Calculated properties

Si adatom on (11-20)-oriented C40 NbSi2 with a mixed Nb/Si outermost layer, ideal cut, lowest-energy termination / PBEsol + transition-state theory with r2SCAN vibrations (remark: the same calculation in r2SCAN missed its lab check on pure metals' adatoms; this ideal face wouldn't be stable in equilibrium) / base-10 logarithm of the defect diffusion coefficient (cm²/s) parallel to [001] at 300 °C -14.4